| crystal | space group | method | theoretical electronic band gap [eV] |
|---|---|---|---|
| Cs2Pa3UO12 | R-3m | HSE06 hybrid DFT | 0.0 |
| TlMnBr2Cl | P4/mmm | HSE06 hybrid DFT | 4.3 |
| SrPdAl | Pbcm | r2SCAN meta-GGA | 0.0 |
| NaMgNpBr6 | P-31c | r²SCAN+U | 2.8 |
| KMnPuTe3 | P21/m | HSE06 hybrid DFT | 1.8 |
| Ca2AuZnSn2 | P-6m2 | r2SCAN meta-GGA | 0.0 |
| Sn3AsSe2 | C2/c | r²SCAN+rVV10 | 0.0 |
| C12H16N4NiO4S | C2/c | HSE06 hybrid DFT | 4.7 |
| Ba3AsN | C2/m | HSE06 hybrid DFT | 1.6 |
| FeNi14Si | P4/mmm | r2SCAN meta-GGA | 0.0 |
| Li4TiMoO6 | C2 | HSE06 hybrid DFT | 1.7 |
| Fr2CrAs2 | Ibam | r²SCAN+rVV10 | 0.0 |